crystal, space group, case, theory, remark, surface energy σ [J/m²]
Ti2Se3, R-3c, "(11-20) face, 12.5 Å thin film", HSE, doubtful: it includes the strain energy of another functional's geometry, 0.75
LiBa2CuP2, P-6m2, "(11-20) surface, 8.6 Å film", r²SCAN, -, 0.71